r²SCAN on HSE06 geometries run on cubic diamond (carbon), N–As complex (N_{C}–As_{C}), charge +1, spin 1/2, about Cs symmetry, nucleus: C with 4 C at 1.53 to 1.55 Å, 2.33 Å from the atom with the most spin, mean of 2 alike (remark: in a test radical the isotropic part was over 25% off the all-electron value) finished: isotropic HFCC for ¹³C = 42.6 MHz, b(¹³C) (where A∥ = a + 2b) = 3.87 MHz